DFT results

crystal, space group, theory, energy of mixing from AlN and GaN in the Fm-3m structure [meV/atom]
AlGaN2, P4/mmm, r2SCAN meta-GGA, 40.90